Calculated properties

Within r2SCAN+rVV10 on rescaled PBEsol geometries, the [1-11]-oriented step edge on the (110) face of WSi$_2$ (C11b structure, unreconstructed, one layer high, from the vicinal (2 1 -1) surface with terraces 5.9 Å wide, third lowest-energy edge termination in PBEsol at midway chemical potentials, whose least coordinated atom is W with 5 neighbours, with 1 fewer Si atom per period than the crystal and its terraces would have) (remark: this method missed its lab check) is found to have a step formation energy per period (chemical potentials midway between the pure elements' limits) of 1897 meV, a step formation energy per length (chemical potentials midway between the pure elements' limits) of 420.5 meV/Å, a step formation energy per period (W-rich, at pure W's chemical potential) of 1650 meV and a step formation energy per period (Si-rich, at pure Si's chemical potential) of 2144 meV.

the reaction MoI4* + SiI3* → MoI3* + SiI4* on Si-terminated tetragonal MoSi2(112) was studied in rev-vdW-DF2 (remark: this method missed its lab check; close to its periodic image, so may depend on the cell's size; only an estimate, as no saddle converged), where its activation barrier from the separately adsorbed reactants equals 0.53 eV.

An In atom (bonded to 6 O; to 5 O without the defect; 2.89 Å from the defect) at interstitial H (charge +1; as a hydroxyl; nearest metals Ga at 2.4 Å, In at 2.6 Å, In at 2.9 Å, In at 3.1 Å and In at 3.3 Å) in In-Ga-Zn oxide (amorphous, 10:1:1 metal atomic ratio) was studied in r2SCAN (remark: such values missed their lab check, which had only other elements; a learned potential made the glass; includes a lasting rearrangement of the glass), where its quadrupole coupling C_Q of ¹¹⁵In equals 80 MHz and its field-gradient asymmetry η equals 0.58.

the cleavage of the Si–N bond by aqueous F⁻ in the Si(NH$_2$)$_3$-NHBH$_2$ cluster model of SiBN (associative pathway, 3 additional explicit waters, etchant concentration 1 mol/L) was studied in LC-ωPBE-D3(BJ)/SMD//B3LYP-D4 (remark: this method missed its lab check), where its Gibbs energy of the reactant complex relative to the separated reactants (25 °C) equals 28.8 kJ/mol, its Gibbs energy of the first transition state relative to the separated reactants (Si-F forms, 25 °C) equals 75.0 kJ/mol, its Gibbs energy of the intermediate relative to the separated reactants (adduct, 25 °C) equals 48.9 kJ/mol, its Gibbs energy of the second transition state relative to the separated reactants (Si-N breaks and H transfer, 25 °C) equals 119.1 kJ/mol and its Gibbs energy of the product complex relative to the separated reactants (25 °C) equals -5.7 kJ/mol.

Within HSE06 (partly with r2SCAN force constants) + T-matrix and Boltzmann transport, a S substitutional on P in zinc blende BP (space group No. 216) (defect charge +1, concentration 1e20 cm⁻³, carrier-phonon scattering not included) (remark: the same calculation in r2SCAN missed its lab check on dopants that give free carriers) is found to have a lattice thermal conductivity at 300 K (free paths limited by boundaries to 20 nm) of 34.7 W/(m K), a lattice thermal conductivity at 300 K (free paths limited by boundaries to 100 nm) of 108 W/(m K) and a lattice thermal conductivity at 300 K (free paths limited by boundaries to 1000 nm) of 290 W/(m K).

the gas-phase reaction CH3CH(CH3)OH → CH3C(CH3)OH + H was studied in r2SCAN+rVV10//PBE0-D3(BJ) (remark: not checked against measurements), where its reaction enthalpy at 298 K equals 364.9 kJ/mol.

A surface Ti atom (bonded to 5 N, and to Cl of the adsorbate; level with the adsorbate-free surface's top heavy atom; one of 4 alike) beside intact adsorbed MoCl5 on bare TiN(100) (coverage 0.86 per nm²) was studied in r2SCAN on r2SCAN+rVV10 geometries (remark: may be in another magnetic state; may include a change of magnetic state), where its Bader charge of Ti (with the core hole, counting its charge) equals 1.45 e and its local spin moment of Ti (with the core hole) equals 1.95 μB.

Within HSE06, a Mn substitutional on Ga in InGaZnO$_4$ (space group No. 10) (Ga and Zn ordered in rows, charge +2, spin 1, about Cs symmetry, nucleus: In with 6 O at 2.13 to 2.28 Å, 3.61 Å from the atom with the most spin, mean of 2 alike) (remark: the sign means little, as η is near 1) is found to have a quadrupole coupling eQVzz/h of ¹¹⁵In of 163 MHz and a field-gradient asymmetry η of 0.99.

Within r2SCAN with semicore states, an O atom (bonded to 1 In and 3 Zn at 1.90 to 2.27 Å) in amorphous In-Zn oxide (In:Zn = 1:1) (defect-free, quenched sample 1) (remark: such values missed their lab check; a learned potential made the glass) is found to have a quadrupole coupling C_Q of ¹⁷O of 3.59 MHz.

a free-standing rutile (P42/mnm) GeO$_2$(101) slab with 6 cation layers (double-sided adsorption, 2 HCl per side per (2×1) cell of 46 Å²) was studied in r2SCAN+rVV10 (remark: not checked against measurements; sensitive to the arrangement of H; the k-mesh can miss a band edge), where its ionisation energy (mean of both faces) equals 8.04 eV, its electron affinity (mean of both faces) equals 5.58 eV and its calculated band gap (counting any surface states) equals 2.47 eV.

An Al vacancy in corundum (Al$_2$O$_3$) (charge +2, spin 3/2, about C1 symmetry, nucleus: O with 3 Al at 1.87 to 1.93 Å, with the most spin, mean of 2 alike) was studied in HSE06 (remark: a lower, rearranged state exists; the state is in doubt), where its net p spin on the atom (in its PAW sphere) equals 0.648 electrons.

Tetrakis(dimethylamido)hafnium adsorbed on a full inhibitor layer of HCOOH (bound by HCOOH → CHO2* + ½ H2; 7.4 per nm²), less one molecule per cell, on clean tungsten (110) surface (surface cell area 1.48 nm²) was studied in r2SCAN+rVV10 (remark: a better pose may have been missed), where its shortest distance from the molecule's Hf to an inhibitor's H equals 2.78 Å, its height of the precursor's Hf above the undisturbed layer's top heavy atom equals 3.7 Å and its net Bader charge of the adsorbed molecule equals 0.03 e.

Mg-doped wurtzite ZnO with Mg on 50% of cation sites ((0001) layer, -3% biaxial strain, one quasi-random Zn$_{24}$Mg$_{24}$O$_{48}$ structure, lowest polarization-inversion path found with no constraint on the path, 48 formula units) was studied in HSE06 on r2SCAN+rVV10 geometries, where its calculated band gap (at the transition state) equals 3.69 eV.

Within ωB97X-D3(BJ), gaseous Si(NMe2)3(OH) (name: tris(dimethylamino)(hydroxy)silane) is found to have a Si-N distance (center to ligand) of 1.713 Å, a Si-O distance of 1.659 Å, a smallest N-Si-N angle of 106 degrees, a largest N-Si-N angle of 114 degrees, a smallest N-Si-O angle of 103 degrees and a largest N-Si-O angle of 114 degrees.

The band of the symmetric Ga-C stretch of CH3 bonded to Ga (mixed with the motion of the slab's own bonds; 2 modes per cell) at the reacting site after the step O-H* + GaMe3 → O-GaMe2* + CH4 on OH-terminated α-cristobalite SiO$_2$(101) with 4.9 single Si-OH groups per nm² (1.6 nm² surface cell) was studied in r2SCAN+rVV10 (remark: the product may have lower forms), where its mean length of the stretching bonds equals 1.947 Å and its Cartesian force constant between the bond's two atoms (along the bond) equals 12.8 eV/Å².

Within r2SCAN, interstitial oxygen at the coincidence-lattice interface between Si-terminated NiSi$_2$(111) and Si-terminated 3C-SiC(111) (one solute per 1.13 nm² of interface, lattice-matched at 9:13 surface cells with a 13.9° twist, mismatch strain of 2.9% and 2.9% taken up by SiC) (remark: not checked against measurements; an idealized interface, with no sites tried inside the SiC; the conductor would break within itself first; includes a transfer of charge that parted faces wouldn't have) is found to have a free-surface segregation energy from an interstitial site in bulk NiSi2 (negative if bound) (solute on the SiC fracture surface) of -2.68 eV.